Simulation summary

Si(110) with a full monolayer of H, one bound to each top Si atom, surface Si atom (bonded to H and 3 Si; 2.0 Å below the adsorbate-free surface's top heavy atom) beside reacted Cl2 (split into 2 × Cl (on Si)), at a coverage of 0.80/nm² / r2SCAN on r2SCAN+rVV10 geometries (remark: other products may be lower) / Q_Bader of Si (ground state): 0.55 e / q_Bader(Si) with the core hole (hole charge included): -0.78 e